Calculated properties

1. Mg2GeSiN4 (Pmn21), start: r²SCAN: G0W0 from r2SCAN E_g,dir − E_g (G0W0 on r2SCAN) 0.00 eV